DFT results

LDA on r2SCAN+rVV10 geometries predicts that a free-standing (-111) film of 6 cation layers cut from monoclinic (P21/c) HfO2 (bare, doped with 1 Si for Hf per 44 Å² cell, dopants in the outermost cation layer) (remark: not checked against measurements) has a dissolution energy of SiO2 (α-cristobalite) with formation of monoclinic HfO2 of 0.935 eV per Si and a doping-induced shift of the dopant-side vacuum level relative to the far-side vacuum level of 0.70 eV.
r2SCAN+rVV10 gives a substrate-free Hf0.5Zr0.5O2 film 6 cation layers thick, cut parallel to the (-111) plane of the monoclinic P21/c crystal (Hf and Zr in alternate planes, bare, doped with 1 Si for Hf per 44 Å² cell, dopants in the second cation layer) (remark: not checked against measurements) a dissolution energy of SiO2 (α-cristobalite) with formation of monoclinic HfO2 of 2.069 eV per Si and a doping-induced shift of the dopant-side vacuum level relative to the far-side vacuum level of -0.40 eV.